First-principles data

PET-OMat-S (machine-learned potential) predicts that Al₂InGaN₃As (space group Amm2) has a volume per atom of 14.8 Å^3/atom.
SevenNet-l3i5 (machine-learned potential) predicts that In3Al2As2Sb3 (space group Imm2) has a volume per atom of 31.2 Å^3/atom.